Computed values

Task: estimate the PBEsol result for the (11-20) face of MgSe2Sr [No. 166] (10.3 Å film).
Answer: γ_surf 0.72 J/m²

Task: estimate the LDA result for the (110) face of Hf3Pd2Ru [No. 123] (6.8 Å film) (remark: doubtful: it includes the strain energy of another functional's geometry).
Answer: γ_surf 2.11 J/m²

Q: What does PET-MAD-S 1.6 (machine-learned potential) give for Mg2TiZr2 [No. 139]?
A: The average volume per atom is 21.8 Å³/atom.

Q: What does PBEsol give for the O_N defect in BCaNRu [No. 129] (1 in 8)?
A: The electronic DOS in a window of about ±0.4 eV centered on the Fermi energy is 0.486 states/eV per atom.

Q: What does PBEsol give for the (100) face of Au3Yb [No. 59] (9.9 Å film)?
A: The E_vac − E_F is 4.03 eV.

Q: What does PBEsol give for Ti2Mo [I4/mmm]?
A: The ΔH_f is -0.06 eV per atom.

Q: What does r2SCAN give for the (010) surface of Mn6Ga5Al [Cmmm] (11.4 Å film)?
A: The γ_surf is 1.22 J/m².

Task: estimate the LDA result for AuPd4Sn [No. 12] (remark: doubtful: it includes the strain energy of another functional's geometry).
Answer: ΔH_f -0.31 eV per atom

Q: What does PBEsol give for a neutral Sb vacancy (9-fold site) in Cs3KAg2Sb2 [Pm] (32-atom cell, from the pure elements)?
A: The formation energy is 2.64 eV.

Q: What does MACE-MPA-0 (machine-learned potential) give for the Zn_In defect in InLaNi [No. 157] (1 in 9)?
A: The energy of substitution is 0.38 eV.

Q: What does r2SCAN give for the (010) face of Al6NiRu3 [No. 38] (4.3 Å film) (remark: doubtful)?
A: The electronic DOS in a window of about ±0.2 eV centered on the Fermi energy is 0.649 states/eV per atom.

Task: estimate the TM result for the (100) surface of CsMgBi [P4/nmm] (7.5 Å film).
Answer: E_vac − E_CBM 2.74 eV